{"compound": "C", "space_group": "Fd-3m", "system": "interstitial Pd", "method": "G₀W₀@r²SCAN + r²SCAN relaxation energies", "remark": "a lower state may be missing; not converged with the cell's size; less sure for a partly filled d or f shell; an unsure finite-size correction; the host's gap may be too narrow; not checked against measurements", "E(2+/+) - E_VBM [eV]": 0.69}
{"compound": "monoclinic HfO2", "system": "point defect Au_{Hf}, total magnetic moment 1 μB for q = 0 and 0 μB for q = -1", "method": "DFT-r2SCAN", "remark": "one charge is never the lowest (negative U); this method missed its lab check", "E(0/-) - E_VBM [eV]": 0.44, "E_CBM - E(0/-) [eV]": 4.14}